First-principles data

Calculations on MoTeC$_2$Se$_2$ [P2/m] with GGA-PBE yield a density of states within about 0.2 eV of the Fermi level of 0.328 states/eV per atom.

Calculations on wurtzite GaSb [P63mc] (-1% uniaxial strain along [0001]) with MACE-MPA-0+D3(BJ) (machine-learned potential) yield a volume of 28.5 Å³/atom.